[HSE06] Ge7Si25 (001) [P1], Ge2Si2-terminated, with GeSi3, Ge2Si2 and 4 Si beneath, from the bulk band edges: IP = 5.08 eV
[HSE06] BaNb2O6 [Pmma], (010) surface, ending in half a plane of BaO2 over Nb2O4, from the bulk band edges: IP = 6.39 eV
[r2SCAN] Cu2CdSiTeSe3 (110) [Cm], terminated by a half-occupied layer of Cd, with Te beneath, from the bulk band edges: IP = 4.67 eV
[HSE06] half-Heusler TiRhSb [F-43m], (111) surface, ending in Ti over Rh, from the bulk band edges: IP = 4.21 eV
[r²SCAN+U] SrMn2(PO4)2 (100) [P-1], SrMn-terminated, with O, O, O, O and MnPO3 beneath, from the bulk band edges: IP = 5.99 eV
[HSE06] Ca3As4 (101) [Fdd2], As-terminated, with As and 2 Ca beneath, from the bulk band edges: IP = 4.11 eV
[HSE06] strontium copper borate (SrCu2(BO3)2) [I4/mcm], (001)-oriented surface, terminated by a half-occupied layer of Sr, with Cu2B2O6 beneath, from the bulk band edges: IP = 4.27 eV
[r²SCAN+U] nickel(III) fluoride (NiF3) [R-3], (10-11)-oriented surface, F-terminated, with F and Ni beneath, from the bulk band edges (remark: The electron affinity lies outside the usual range, so it may be wrong): IP = 10.85 eV